Computed values

When the indium-fluorine pair ($\mathrm{In_{Hf}}$–$\mathrm{F_{O}}$) in monoclinic HfO$_{2}$ (charge +1, spin 1/2, on the O site with 3 Hf at a mean 2.08 Å, about C1 symmetry, nucleus: Hf with 7 O at 2.04 to 2.20 Å, 2.14 Å from the atom with the most spin) is calculated with r²SCAN on HSE06 geometries (remark: the isotropic part lacks core polarization), the isotropic hyperfine coupling constant of ¹⁷⁷Hf is -17.9 MHz and the axial part (A∥ − A$_{iso}$)/2 of the ¹⁷⁷Hf hyperfine tensor is -0.64 MHz.